First-principles data

compound & symmetry & case & theory & remark & result \\
\hline
Ir(111), with a quarter layer of O in fcc hollows (2×2) & - & band of the C-C stretch of CH2 bonded to C and Ir (one mode per cell) at the reacting site after the step Ru(EtCp)2 → C14H17Ru* + H* (Ru(EtCp)2 dissociates at a C-H bond of an ethyl's CH3), 1.0 nm² cell & r²SCAN+rVV10 & such values missed their lab check in r2SCAN+rVV10; the product may have lower forms & band position (harmonic approximation) 1005 cm-1 \\
α-cristobalite SiO$_2$(101) surface with 4.9 single silanol groups per nm² & - & band of the bend of OH bonded to Si (mixed with the Si-O stretch of OH bonded to Si; motion of the slab's own bonds; 5 modes per cell) at the reacting site after the step O-SiMe3* + Al2Me6 → O-Al2Me5* + SiMe4 (earlier: SiMe3(NMe2) binds at O-H and loses NMe2 as HNMe2), 1.6 nm² per periodic cell & rev-vdW-DF2 & such values missed their lab check in r2SCAN+rVV10; the product may have lower forms & intensity-weighted mean harmonic frequency 864 cm-1 \\
otherwise hydrogen-covered silicon (110) face & - & band of the bend of SiH bonded to three Si (4 modes per cell) beside the reacting site before the step Si2H6(g) → SiH3* + SiH3* (at two bonded surface atoms (bare Ge and bare Ge)), 1.3 nm² per periodic cell & rev-vdW-DF2 & - & intensity-weighted mean harmonic frequency 603 cm-1 \\
β-Si$_3$N$_4$(10-10) covered with NH$_2$ (4.5 nm⁻²) and NH (4.5 nm⁻²) & - & gain peak (mostly the symmetric N-H stretch of hydrogen-bonded NH2 bonded to Si) in the infrared difference spectrum (after less before, reacting groups only, field normal to the surface, 20 cm-1 line width) of the step N-H* + SiMe3(NMe2) → N-SiMe3* + HNMe2, 1.3 nm² per periodic cell & r²SCAN+rVV10 & such values missed their lab check in r2SCAN+rVV10; the product may have lower forms & band position (harmonic approximation) 3437 cm-1 \\
4H-SiC & P63mc & B on Si's site next to Sc on Si's site, 4H polytype, charge -1, Cs symmetry, local vibrational mode: the 3rd highest of 4, in a phonon gap & RPBE at r²SCAN's lattice & its lab check passed, but had no case like this & harmonic wavenumber ν̃ 710 cm-1 \\
uncovered (110) face of molybdenum & - & band of the symmetric Mo-F stretch of F bonded to three Mo (one mode per cell) at the reacting site before the step F* + SiMe3* → SiMe3F (earlier: SiMe3F dissociates at its bond to F), 1.1 nm² per periodic cell & rev-vdW-DF2 & such values missed their lab check in r2SCAN+rVV10 & band position (harmonic approximation) 386 cm-1 \\
C & Fd-3m & Ge on C's site next to interstitial C, charge +1, C1 but nearly Cs symmetry, local vibrational mode: the 2nd highest of 3 found about its light atoms & HSE06 at r²SCAN's lattice & - & harmonic wavenumber ν̃ 1675 cm-1 \\
2H-WS$_2$ & P6$_3$/mmc, no. 194 & Cl$_{S}$–H$_{i}$, 2H polytype, at the measured lattice, charge 0, Cs symmetry, local vibrational mode: the 3rd highest of 6, a bend or wag of H across its bonds to W and Cl & HSE06 hybrid DFT & - & harmonic wavenumber ν̃ 664 cm-1 \\
hydroxylated (001)-oriented monoclinic ZrO$_2$ surface with 7.5 × 10¹⁴ bridging OH/cm² & - & gain peak (mostly the O-H stretch of hydrogen-bonded OH bonded to two Zr) in the infrared difference spectrum (after less before, reacting groups only, field normal to the surface, 20 cm-1 line width) of the step O-H* + HfCl4 → O-HfCl3* + HCl, 1.1 nm² per periodic cell & r²SCAN+rVV10 & such values missed their lab check in r2SCAN+rVV10; the product may have lower forms & band position (harmonic approximation) 3262 cm-1 \\
hydroxylated (001)-oriented monoclinic HfO$_2$ surface with 7.6 × 10¹⁴ bridging OH/cm² & - & band of the bend of OH bonded to two Hf (mixed with the antisymmetric Hf-O stretch of O bonded to three Hf; the 3rd highest in wavenumber of 4 such; 2 modes per cell) at the reacting site after the step O-H* + O-HfCl3* → (O)2HfCl2* + HCl (earlier: HfCl4 binds at O-H and loses Cl as HCl; one surface proton had also moved), 1.1 nm² per periodic cell & DFT (PBEsol) & such values missed their lab check in r2SCAN+rVV10; the product may have lower forms & intensity-weighted mean harmonic frequency 696 cm-1 \\
2H-MoS$_2$ & - & V$_{Mo}$–H$_{i}$, 2H polytype, at the measured lattice, charge -3, Cs symmetry, local vibrational mode: the highest of 3, mainly a stretch of S-H & r2SCAN meta-GGA & the structure may be metastable in r2SCAN & harmonic wavenumber ν̃ 2558 cm-1; harmonic frequency with the defect's H replaced by D 1836 cm-1; harmonic frequency with ³⁴S substituted for ³²S at a site 1.35 Å from the defect's H 2556 cm-1 \\
hexagonal La$_2$O$_3$ & P-3m1, no. 164 & Si$_{La}$–Y$_{La}$, charge +1, C1 but nearly Cs symmetry, local vibrational mode: the highest of 4, mainly a stretch of O-Si & PBEsol at r²SCAN's lattice & its lab check passed, but had no case like this & harmonic wavenumber ν̃ 849 cm-1 \\
zinc-blende SiGe & F-43m & P on Ge's site next to interstitial O, an ordered alloy, charge +1, Cs symmetry, local vibrational mode: the 3rd highest of 7, mainly a stretch of Si-P & RPBE at r²SCAN's lattice & - & ω$_{harm}$ (64-site cell, 1 k-point) 456 cm-1 \\
alpha-GaN & - & Al$_{Ga}$–N$_{i}$, charge +3, C3v symmetry, local vibrational mode: the 2nd highest of 6, 2-fold degenerate & RPBE at r²SCAN's lattice & may lie within the host's longitudinal optical band & ω$_{harm}$ (72-site cell, 1 k-point) 773 cm-1 \\
Ru(0001) surface with a (2×2) overlayer of O in hcp hollows at 0.25 ML coverage & - & band of the bend of CH bonded to two C and Pt (mixed with the C-C stretch of CH bonded to two C and Pt; the 3rd highest in wavenumber of 5 such; 3 modes per cell) at the reacting site after the step Pt(MeCp)Me3 → C9H15Pt* + H* (Pt(MeCp)Me3 dissociates at a C-H bond of the ring's methyl), 1.0 nm² per periodic cell & rev-vdW-DF2 & such values missed their lab check in r2SCAN+rVV10; the product may have lower forms & intensity-weighted mean harmonic frequency 1030 cm-1 \\
amorphous InGaZnO$_4$ surface model (OH coverage = 6.9 nm⁻²) & - & band of the Ga-O stretch of OH bonded to Ga (the higher in wavenumber of 2 such; one mode per cell) at the reacting site before the step O-ZrCl3* + H2O → O-ZrCl2(OH)* + HCl (earlier: ZrCl4 binds at O-H and loses Cl as HCl), 1.2 nm² per periodic cell & rev-vdW-DF2 & such values missed their lab check in r2SCAN+rVV10; one small patch, and a learned potential made the glass; other bonds also changed, which the equation doesn't show & band position (harmonic approximation) 644 cm-1 \\
OH-terminated α-Al$_2$O$_3$(1-102) with 4.1 terminal OH nm⁻² and 4.1 bridging OH nm⁻² & - & band of the O-H stretch of OH bonded to three Al (one mode per cell) at the reacting site after the step O-H* + HfCl4 → O-HfCl3* + HCl, 1.2 nm² per periodic cell & rev-vdW-DF2 & such values missed their lab check in r2SCAN+rVV10; the product may have lower forms & band position (harmonic approximation) 3637 cm-1 \\
AlN(10-10) fully covered with Al–NH$_2$ and N–H groups (one adsorbate per top-layer Al or N) & - & band of the antisymmetric Al-N stretch of NH bonded to three Al (one mode per cell) at the reacting site after the step N-H* + Hf(NEtMe)4 → N-Hf(NEtMe)3* + HNEtMe, 0.9 nm² per periodic cell & DFT (PBEsol) & the product may have lower forms & band position (harmonic approximation) 662 cm-1 \\
zinc-blende InP & F-43m, no. 216 & N$_{P}$–H$_{i}$, charge 0, C3v symmetry, local vibrational mode: the 3rd highest of 4, 2-fold degenerate & r2SCAN meta-GGA & - & harmonic wavenumber ν̃ 438 cm-1; ω$_{harm}$ (64-site cell, 1 k-point) 433 cm-1; harmonic frequency with the defect's H replaced by D 427 cm-1; harmonic LVM frequency (defect nitrogen as ¹⁵N instead of ¹⁴N) 425 cm-1 \\
wurtzite ZnO & P6$_3$mc, no. 186 & Al$_{Zn}$–Cu$_{Zn}$, charge 0, C1 symmetry, local vibrational mode: the 5th highest of 7, in a phonon gap & r2SCAN meta-GGA & its lab check passed, but had no case like this; the structure may be metastable in r2SCAN & harmonic wavenumber ν̃ 347 cm-1 \\
MgO & Fm-3m, no. 225 & Sc$_{Mg}$–H$_{i}$, charge 0, C3v symmetry, local vibrational mode: the 2nd highest of 2, 2-fold degenerate & PBEsol at r²SCAN's lattice & - & harmonic wavenumber ν̃ 1564 cm-1 \\
CuAu-I ordered GaInAs$_2$ & P-4m2, no. 115 & Sn$_{In}$–H$_{i}$, In and Ga in alternate (001) planes (the real alloy is mostly random), charge 0, Cs symmetry, local vibrational mode: the highest of 3, mainly a stretch of Sn-H & RPBE at r²SCAN's lattice & - & ω$_{harm}$ (64-site cell, 1 k-point) 1402 cm-1 \\
cubic Y$_2$O$_3$ & - & N$_{O}$–Si$_{Y}$, charge +1, C1 symmetry, local vibrational mode: the 2nd highest of 5 & PBEsol at r²SCAN's lattice & its lab check passed, but had no case like this & harmonic wavenumber ν̃ 728 cm-1 \\
β-Ga2O3 & C2/m & C on O's site next to Li on Ga's site, charge +2, at a 6-fold site of Ga, 3-fold site of O and a 4-fold site of O, C1 symmetry, local vibrational mode: the 3rd highest of 3 & HSE06 at r²SCAN's lattice & its lab check passed, but had no case like this; the structure may be metastable in r2SCAN; may lie within the host's longitudinal optical band & harmonic wavenumber ν̃ 846 cm-1 \\